First-principles data

Crystal  Symmetry  Method  Result
orthorhombic RbTlSnS₃  Cmcm  r2SCAN+rVV10  Bader volume averaged over Rb sites 27.3 Å^3; Bader volume averaged over Tl sites 28.3 Å^3; Bader volume averaged over Sn sites 18.6 Å^3; Bader volume averaged over S sites 32.4 Å^3
tetragonal BaPd₂GeAs  I4/mmm  r2SCAN  Bader volume averaged over Ba sites 24.3 Å^3; Bader volume averaged over Pd sites 20.6 Å^3; Bader volume averaged over Ge sites 18.8 Å^3; Bader volume averaged over As sites 21.1 Å^3
orthorhombic HfNiRhCu  Pmmm  r2SCAN  Bader volume averaged over Hf sites 12.1 Å^3; Bader volume averaged over Ni sites 13.2 Å^3; Bader volume averaged over Rh sites 17.3 Å^3; Bader volume averaged over Cu sites 12.6 Å^3
Y5Ni2  C2/c  r2SCAN  Bader volume averaged over Y sites 22.2 Å^3; Bader volume averaged over Ni sites 34.4 Å^3
tetragonal Ti₄NiIr₃  I4/mmm  r2SCAN  Bader volume averaged over Ti sites 9.2 Å^3; Bader volume averaged over Ni sites 14.7 Å^3; Bader volume averaged over Ir sites 21.6 Å^3
monoclinic C₇H₁₀N₂O₆  C2/c  r2SCAN+rVV10  Bader volume averaged over C sites 6.1 Å^3; Bader volume averaged over H sites 3.9 Å^3; Bader volume averaged over O sites 15.9 Å^3; Bader volume averaged over N sites 12.5 Å^3
rhombohedral HgMnTe₂  R3m  r2SCAN+rVV10  Bader volume averaged over Hg sites 31.2 Å^3; Bader volume averaged over Mn sites 12.3 Å^3; Bader volume averaged over Te sites 32.1 Å^3
orthorhombic YZr₂P₃  Immm  r2SCAN  Bader volume averaged over Y sites 14.1 Å^3; Bader volume averaged over Zr sites 14.0 Å^3; Bader volume averaged over P sites 25.5 Å^3
orthorhombic Ni₅Pt₇  Pmm2  r2SCAN  Bader volume averaged over Ni sites 10.5 Å^3; Bader volume averaged over Pt sites 16.0 Å^3
cubic Ba₂MnUO₆  Fm-3m  r2SCAN+U  Bader volume averaged over Ba sites 23.2 Å^3; Bader volume averaged over Mn sites 9.4 Å^3; Bader volume averaged over U sites 13.6 Å^3; Bader volume averaged over O sites 13.9 Å^3
monoclinic In₃GaBi  P2₁/m  r2SCAN+rVV10  Bader volume averaged over In sites 26.1 Å^3; Bader volume averaged over Ga sites 20.7 Å^3; Bader volume averaged over Bi sites 33.6 Å^3
tetragonal Y₂RhPd₃Ge₄  P-4m2  r2SCAN  Bader volume averaged over Y sites 15.8 Å^3; Bader volume averaged over Rh sites 19.3 Å^3; Bader volume averaged over Pd sites 20.2 Å^3; Bader volume averaged over Ge sites 17.2 Å^3
Sc3Au2Hg3  P-62m  r2SCAN  Bader volume averaged over Sc sites 11.4 Å^3; Bader volume averaged over Au sites 25.8 Å^3; Bader volume averaged over Hg sites 26.4 Å^3
monoclinic Pd₂Au₃Sn₂  C2/m  r2SCAN  Bader volume averaged over Pd sites 17.4 Å^3; Bader volume averaged over Au sites 19.5 Å^3; Bader volume averaged over Sn sites 17.4 Å^3
RaZnP2O7  P-1  r2SCAN  Bader volume averaged over Ra sites 27.2 Å^3; Bader volume averaged over Zn sites 10.2 Å^3; Bader volume averaged over P sites 2.8 Å^3; Bader volume averaged over O sites 15.4 Å^3
cubic HfAu₂Zn  Fm-3m  r2SCAN  Bader volume averaged over Hf sites 13.0 Å^3; Bader volume averaged over Au sites 22.0 Å^3; Bader volume averaged over Zn sites 12.8 Å^3
Fe2HfSnO6  P1  r2SCAN+U  Bader volume averaged over Fe sites 10.0 Å^3; Bader volume averaged over Hf sites 10.0 Å^3; Bader volume averaged over Sn sites 9.9 Å^3; Bader volume averaged over O sites 12.8 Å^3
rhombohedral AgIrS₂  R-3m  r2SCAN  Bader volume averaged over Ag sites 25.3 Å^3; Bader volume averaged over Ir sites 15.7 Å^3; Bader volume averaged over S sites 18.7 Å^3
CeZrF7  P21  r2SCAN+U  Bader volume averaged over Ce sites 17.2 Å^3; Bader volume averaged over Zr sites 9.9 Å^3; Bader volume averaged over F sites 16.5 Å^3
orthorhombic La₃In₄  Cmcm  r2SCAN  Bader volume averaged over La sites 27.4 Å^3; Bader volume averaged over In sites 33.7 Å^3
KSH  P21/m  r2SCAN  Bader volume averaged over K sites 22.3 Å^3; Bader volume averaged over H sites 7.5 Å^3; Bader volume averaged over S sites 39.5 Å^3
tetragonal Sc₃Mg₄Ag  P4/mmm  r2SCAN  Bader volume averaged over Sc sites 18.5 Å^3; Bader volume averaged over Mg sites 20.7 Å^3; Bader volume averaged over Ag sites 37.0 Å^3
hexagonal Sc₃Ag₄Ge₂  P-62m  r2SCAN  Bader volume averaged over Sc sites 12.0 Å^3; Bader volume averaged over Ag sites 21.0 Å^3; Bader volume averaged over Ge sites 24.4 Å^3
monoclinic YbBeH₄  C2/c  r2SCAN  Bader volume averaged over Yb sites 15.4 Å^3; Bader volume averaged over Be sites 2.0 Å^3; Bader volume averaged over H sites 8.9 Å^3